{"formula": "dimerized Si0.5Ge0.5(100)-(2×1) with all dimer atoms singly capped by hydrogen", "case": "etch step (*GeH)(*Si)2SiH + H(g) → (*Si)2SiH2 + *GeH• (H• breaking the Si-Ge dimer bond, from the Si side), at a site with one Si that starts bonded to H at 1.49, Si at 2.35, Si at 2.36 and Ge at 2.46 Å, whose 2.46 Å bond breaks, 1.22 nm² cell", "xc": "r2SCAN+rVV10", "remark": "this method missed its lab check on barriers; for an etchant aimed at that atom, though a free one may go elsewhere; no saddle was found; one random arrangement of the alloy; semilocal DFT tends to lower or remove radicals' barriers", "activation barrier (from the start of the path) [eV]": 0.00}
{"formula": "bare InP film surface, (110) orientation", "case": "reaction H2S → SH* + H* (dissociative adsorption), 1.47 nm² simulation cell", "xc": "HSE06-D3(BJ)//r2SCAN+rVV10", "remark": "r2SCAN+rVV10 missed its lab check on barriers", "activation barrier (from the adsorbed state) [eV]": 0.93, "transition-state energy (relative to the separated reactants) [eV]": -0.04, "reverse barrier [eV]": 1.21}
{"formula": "otherwise clean InN(11-20)", "case": "reaction NH3(g) + Cl* → NH2* + HCl(g) (exchange with a surface group; the molecule's H atom bonds to the surface group's Cl atom, and the rest of the molecule stays on the surface) at a surface In atom, a neighbouring N bears H, 1.40 nm² cell", "xc": "ωB97M-V//r2SCAN+rVV10", "remark": "not checked against measurements; no saddle was found; the reference surface relaxed to a lower form; the surface rearranged as it relaxed", "activation barrier (from the adsorbed state) [eV]": 3.14}
{"formula": "Ge(111) with one H bonded to every outermost Ge atom", "case": "etch step (*Ge)2GeI2 → the surface without it + GeI2(g) (GeI2 leaving; once the site has reacted with 1 HI), in-plane supercell area: 1.25 nm2", "xc": "r2SCAN+rVV10", "remark": "this method missed its lab check on barriers; the saddle may be that of another motion", "activation barrier [eV]": 1.50, "overall barrier (largest rise from any state to a later one, desorption included) [eV]": 2.10}
{"formula": "otherwise uncovered GaN(11-20)", "case": "reaction H2O(g) + Cl* → OH* + HCl(g) (exchange with a surface group; the molecule's H atom bonds to the surface group's Cl atom, and the rest of the molecule stays on the surface) at a surface Ga atom, with H bonded to a neighboring N, cell area 1.14 nm²", "xc": "r2SCAN+rVV10", "remark": "not checked against measurements; no saddle was found; the barrier may be largely the molecule's release from another site", "activation barrier (from the adsorbed state) [eV]": 2.35}
{"formula": "H-covered Si(001)-2×1, strained by +3.0% in its plane", "case": "reaction H* + H* → H2(g) (recombinative desorption; both atoms leave one Si atom) with both atoms from the first of two neighbouring top atoms that aren't dimerised (SiH-H and SiH-H), 2.51 nm² cell", "xc": "RPBE//r2SCAN+rVV10", "remark": "r2SCAN+rVV10 missed its lab check on barriers; the saddle may be that of another motion", "activation barrier (largest rise from a minimum to a saddle) [eV]": 1.90, "reverse barrier (largest rise from a minimum to a saddle) [eV]": 0.12}
{"formula": "α-cristobalite SiO2(101) with 4.9 single silanols per nm²", "case": "reaction O-H* + La(iPrCp)3 → O-La(iPrCp)2* + iPrCpH (first ligand exchange), 1.63 nm² cell", "xc": "RPBE//r2SCAN+rVV10", "remark": "r2SCAN+rVV10 missed its lab check on barriers; crowded by its periodic images", "activation barrier (from the adsorbed state) [eV]": 0.76, "transition-state energy (relative to the separated reactants) [eV]": 1.21, "reverse barrier (from the adsorbed products) [eV]": 0.79}
{"formula": "HfF4(100) surface", "case": "ligand transfer F* + AlCl(CH3)2 → Cl* + AlF(CH3)2, which hands Cl to a top Hf atom (originally bonded to 6 F; already with 1 Cl in place of as many F), in-plane supercell area: 1.52 nm2", "xc": "r2SCAN+rVV10", "remark": "this method missed its lab check on barriers; a higher saddle may lie on the way; a lower path may exist; the saddle may be that of another motion", "activation barrier (from the adsorbed state) [eV]": 0.81, "transition-state energy (relative to the separated reactants) [eV]": -1.03, "reverse barrier (from the adsorbed products) [eV]": 0.33, "overall barrier (largest rise from any state to a later one, desorption included) [eV]": 2.16}